DFT results

CuAgP$_{2}$Se$_{2}$ [Pmc2$_{1}$, #26] by HSE (remark: doubtful: it includes the strain energy of another functional's geometry) => energy of mixing from CuPSe and AgPSe in the Pnma structure 16.59 meV/atom
CuAg$_{3}$P$_{4}$Se$_{4}$ [Pm, #6] by r²SCAN => energy of mixing from CuPSe and AgPSe in the Pnma structure 8.377 meV/atom